DFT results

Compound & Space group & Method & Mean Bader charge on sodium atoms [e] & Mean Bader charge on strontium atoms [e] & Mean Bader charge on mercury atoms [e] & Mean Bader charge on bromine atoms [e] \\
\hline
rhombohedral HgSrNa$_2$Br$_6$ & #146 & r2SCAN+rVV10 & 0.87 & 1.59 & 0.82 & -0.69 \\